DFT results

crystal	symmetry	system	theory	remark	result
KBrF6	R-3m	-	HSE06 hybrid DFT	-	average volume per atom 16.0 Å³/atom
C8H6N2O2Te4	P-1, triclinic	+2% biaxial strain in the (010) plane	r2SCAN+D3(BJ)	doubtful: the gap is so narrow that the bands may be crossed or inverted	calculated VBM–CBM gap 0.04 eV